DFT results

When sodium at an interstitial site (Na_{i}) in α-quartz SiO2 (P3221) (total spin moment of 1 μB in the 0 charge state and 0 μB in the -1 charge state, with a metastable structure in the 0 charge state) is calculated with HISS (remark: one charge is never the lowest (negative U); such values missed their lab check), the lattice relaxation energy in charge state 0, starting from the relaxed structure of charge state -1 is 2.97 eV, the HR factor, q = 0, starting at the q = -1 geometry is 130, the effective harmonic phonon energy of the q = 0 potential energy curve in the 0/-1 configuration coordinate diagram is 21 meV, the lattice relaxation energy in charge state -1, starting from the relaxed structure of charge state 0 is 2.53 eV, the HR factor, q = -1, starting at the q = 0 geometry is 79 and the effective harmonic phonon energy of the q = -1 potential energy curve in the 0/-1 configuration coordinate diagram is 29 meV. When boron at an interstitial site (B_{i}) in monoclinic HfO2 (total spin moment of 0 μB in the +3 charge state and 1 μB in the +2 charge state, with a metastable structure in the +3 charge state) is calculated with HISS (remark: one charge is never the lowest (negative U); from an extrapolated curve; such values missed their lab check), the lattice relaxation energy in charge state +2, starting from the relaxed structure of charge state +3 is 1.85 eV and the HR factor, q = +2, starting at the q = +3 geometry is 38.